DFT results

Crystal	Space group	Functional	Remark	Total magnetic moment per atom [μB/atom]
HgSi₂O₅	P1	r²SCANh	-	0.0
La₂NbSiN₅	Ima2	r2SCAN	-	0.0
3R beta-copper(I) thiocyanate	-	r²SCANh	-	0.0
SrEu(SO₃)₂	Pm	r2SCAN	the magnetic order is undecided	0.7
Mn2Si2O7	C2/m	r²SCAN+U+rVV10	-	0.0
Tl₅InS₃	P3	r²SCAN+rVV10	-	0.0
SrMgSi	Pnma	PBE	-	0.0
La2O2(SeO3)	Cmc21	r2SCAN	-	0.0
LiNiAsO₄	Imma	r²SCAN+U	-	0.0
HgCdAsI	P2/m	r²SCAN+rVV10	-	0.0
Ti₆O₁₁	Pm	r²SCAN+U	-	0.1
Mn₂TlAsTe	I4mm	HSE06	-	0.0